Calculated properties

At the r2SCAN + T-matrix and Boltzmann transport level, an interstitial oxygen atom in zinc-blende gallium phosphide (charge state 0, defect concentration 1×10²⁰ cm⁻³, T = 300 K, within the RTA) (remark: this method missed its lab check; rough, as an atom is too loosely held to be harmonic) shows a frequency at which the cumulative κL reaches 50% of its total of 1.8 THz and a phonon MFP at 50% thermal conductivity accumulation of 550 nm.
According to HSE06 (partly with r2SCAN force constants) + T-matrix and Boltzmann transport, iron replacing silicon in 3C-silicon carbide (defect density 1e20 cm-3, -1 charge state, 5 unpaired spins, 300 K, BTE-RTA, electron-phonon scattering not included) (remark: the same calculation in r2SCAN missed its lab check on dopants that give free carriers; the defect's scattering is probably a little low; leaves out scattering by the defect's spin or reorientation; may not be converged in the phonon mesh) has a frequency at which the cumulative κL reaches 50% of its total of 3.0 THz and a phonon MFP at 50% thermal conductivity accumulation of 1100 nm.
At the HSE06 (partly with r2SCAN force constants) + T-matrix and Boltzmann transport level, germanium replacing aluminum in sapphire (alumina) (q = -1, defect density 1×10²⁰ cm⁻³, RTA at 300 K, without phonon-carrier scattering) (remark: the same calculation in r2SCAN missed its lab check on dopants that give free carriers; the defect's scattering is probably a little low) shows a frequency at which the cumulative κL reaches 50% of its total of 4.2 THz and a phonon MFP at 50% thermal conductivity accumulation of 43 nm.
At the r2SCAN + T-matrix and Boltzmann transport level, iron replacing aluminum in zinc-blende aluminum arsenide (F4̄3m, cubic) (neutral defect with 5 unpaired electrons, concentration 1 × 10²⁰ cm⁻³, T = 300 K, RTA) (remark: this method missed its lab check; leaves out scattering by the defect's spin or reorientation) shows a frequency at which the cumulative κL reaches 50% of its total of 1.9 THz and a phonon MFP at 50% thermal conductivity accumulation of 300 nm.
At the PBEsol (partly with r2SCAN force constants) + T-matrix and Boltzmann transport level, La on Hf's site in monoclinic HfO2 (P21/c) (charge -1, no free-carrier scattering, 1e20 defects/cm³, 300 K, relaxation-time approximation) (remark: the same calculation in r2SCAN missed its lab check on dopants that give free carriers; the defect's scattering is probably a little low; the host's anharmonic force constants fit less well than usual) shows a frequency at which the cumulative κL reaches 50% of its total of 2.1 THz and a phonon MFP at 50% thermal conductivity accumulation of 38 nm.
According to r2SCAN + T-matrix and Boltzmann transport, B on O's site in MgO (Fm-3m) (charge +3, B relaxed off the site, like an interstitial beside a vacancy, no free-carrier scattering, 1e20 defects/cm³, 300 K, relaxation-time approximation) (remark: this method missed its lab check on dopants that give free carriers; the defect's scattering is probably a little low) has a frequency at which the cumulative κL reaches 50% of its total of 5.4 THz and a phonon MFP at 50% thermal conductivity accumulation of 29 nm.
According to HSE06 (partly with r2SCAN force constants) + T-matrix and Boltzmann transport, hafnium replacing indium in indium gallium zinc oxide (ZnInGaO₄) (R3m, rhombohedral) (ordered model, q = +1, n_def = 1×10²⁰ cm⁻³, T = 300 K, BTE-RTA without phonon-carrier scattering) (remark: the same calculation in r2SCAN missed its lab check on dopants that give free carriers; the defect's scattering is probably a little low; the real, disordered material conducts heat much less well) has a frequency at which the cumulative κL reaches 50% of its total of 1.7 THz and a phonon MFP at 50% thermal conductivity accumulation of 190 nm.
According to PBEsol (partly with r2SCAN force constants) + T-matrix and Boltzmann transport, an interstitial sodium atom in carbon (C) (Fd3̄m, cubic) (q = +1, defect density 1×10²⁰ cm⁻³, RTA at 300 K, without phonon-carrier scattering) (remark: the same calculation in r2SCAN missed its lab check on dopants that give free carriers; from a small supercell, whose images affect the defect strongly) has a frequency at which the cumulative κL reaches 50% of its total of 4.6 THz and a phonon MFP at 50% thermal conductivity accumulation of 2600 nm.
According to HSE06 (partly with r2SCAN force constants) + T-matrix and Boltzmann transport, carbon replacing beryllium in wurtzite beryllium oxide (P6₃mc, hexagonal) (q = +2, defect density 1×10²⁰ cm⁻³, RTA at 300 K, without phonon-carrier scattering) (remark: the same calculation in r2SCAN missed its lab check on dopants that give free carriers; the defect's scattering is probably a little low) has a frequency at which the cumulative κL reaches 50% of its total of 6.3 THz and a phonon MFP at 50% thermal conductivity accumulation of 120 nm.
At the HSE06 (partly with r2SCAN force constants) + T-matrix and Boltzmann transport level, Ir on Si's site in diamond cubic Si (Fd-3m) (neutral, 1 unpaired electron, 1e20 defects/cm³, 300 K, relaxation-time approximation) (remark: the same calculation in r2SCAN missed its lab check; leaves out scattering by the defect's spin or reorientation; rough, as its electronic state depends on the k-points) shows a frequency at which the cumulative κL reaches 50% of its total of 4.1 THz and a phonon MFP at 50% thermal conductivity accumulation of 59 nm.
At the PBEsol (partly with r2SCAN force constants) + T-matrix and Boltzmann transport level, Ti on Al's site in wurtzite AlN (P63mc) (charge +1, no free-carrier scattering, 1e20 defects/cm³, 300 K, relaxation-time approximation) (remark: the same calculation in r2SCAN missed its lab check on dopants that give free carriers; the defect's scattering is probably a little low) shows a frequency at which the cumulative κL reaches 50% of its total of 4.0 THz and a phonon MFP at 50% thermal conductivity accumulation of 350 nm.
At the PBEsol (partly with r2SCAN force constants) + T-matrix and Boltzmann transport level, bromine replacing germanium in zinc-blende GeSi (F4̄3m, cubic) (ordered model, q = +1, n_def = 1×10²⁰ cm⁻³, T = 300 K, BTE-RTA without phonon-carrier scattering) (remark: the same calculation in r2SCAN missed its lab check on dopants that give free carriers; rough, as its electronic state depends on the k-points; the real, disordered material conducts heat much less well) shows a frequency at which the cumulative κL reaches 50% of its total of 1.1 THz and a phonon MFP at 50% thermal conductivity accumulation of 930 nm.